{"formula": "delafossite AgInO₂", "case": "-1.2% [1-100] uniaxial strain", "xc": "PBEsol", "softest optical mode frequency at q = 0 (negative if unstable) [1/cm]": 83.15}